crystal; space group; case; functional; remark; result
fcc Au; -; -; PBEsol; doubtful: the k-mesh, or the interpolation on it, may be too coarse; DOS within ~0.4 eV of E_F 0.347 states/eV per atom
PtNiGeSi; P21/m; -; MACE-MPA-0 (machine-learned potential); -; mean atomic volume 15 Å³ per atom
pyrite-type OsS2; -; -; r²SCAN+rVV10; -; computed energy gap between occupied and unoccupied states 0.053 eV
CdBe4S3Se2; Cm; neutral O in an interstitial position, vs. pure elements, 30 atoms/cell; r2SCAN; -; energy of formation -1.0 eV
B2 NiMn; Pm-3m; -; vdW-DF2; doubtful; Fermi velocity averaged over the Fermi surface 3.349 10⁵ m/s
NiAs-type SnCu; P63/mmc; neutral vacant Sn site, Cu-rich case, periodic cell with 32 atoms; r2SCAN; doubtful: it includes the strain energy of another functional's geometry; energy of formation 1.4 eV
WSe2; -; sheet; HSE06@PBE; -; electron affinity 3.1 eV
ScInAl2N4; I-4; -; B3LYP; -; "computed largest energy gap near the Fermi level 4.270 eV; computed energy gap between occupied and unoccupied states 4.270 eV"
Ga2InP2As; Cm; -; r2SCAN; -; "computed largest energy gap near the Fermi level 1.229 eV; computed energy gap between occupied and unoccupied states 1.229 eV"
Cs3BrI2; Cmmm; (100) surface, 9.4 Å slab; PBE0@PBE; -; ionization potential 5.8 eV
Hf12As2S19Se3; P1; pair in the close arrangement; MACE-MPA-0+D3(BJ) (machine-learned potential); -; pair binding energy (negative = bound) -0.731 eV
ZnGeCSe; R3m; Cl substituting for Se, 1 in 7; PET-OMAD-S (machine-learned potential); -; ΔE_sub -0.7 eV
rhombohedral Sb2Se3; -; As dopant on a Se site (6-fold site), 1/21 substitution; PBE+D3(BJ); -; "unit-cell edge length a 4.009 Å; unit-cell parameter c 28.04 Å; average distance from the dopant site to its 6 nearest neighbors 2.892 Å; change in cell volume per atom -0.813 %"
RuFe2Ni; P4/mmm; (110) surface, 6.3 Å film; r2SCAN; -; magnetic moment per atom 2.1 μB/atom
SnGe2S2O4; P1; -; PBEsol; -; enthalpy of mixing ΔH_mix from the C2 end members SnGe2O6 and SnGe2S6 12.59 meV/atom
VSe2; P-3m1; sheet, 1 layer; PBE+D3(BJ); -; magnetic moment per atom 0.2 μB/atom